r2SCAN meta-GGA run on BaSrCa2Nb4O12 (I4mm) (remark: doubtful: it includes the strain energy of another functional's geometry) finished: mixing enthalpy with respect to P4mm BaCaNb2O6 and P4mm SrCaNb2O6 = 0.447 meV/atom